crystal; symmetry; case; method; calculated Eg [eV]
Ba4S3O; C2/m, no. 12; with the lattice vectors of Ra4S3O; HSE06; 2.98
Lu4PAsBi2; P2/m, no. 10; -; BEEF-vdW; 0.00